Calculated properties

* rhombohedral Nb$_2$CGe (R$\bar{3}$m): DFT (r2SCAN) mass density 7.701 g/cm3, average nearest-neighbor distance ⟨d$_{NN}$⟩ 2.341 Å, unit-cell edge length a 3.225 Å, lattice parameter c 19.43 Å, Ge-site bond length averaged over the 6 nearest neighbours 2.795 Å [observed: Nb2CGe (P63/mmc): density 7.7 g/cm³ (theoretical density from lattice parameters)]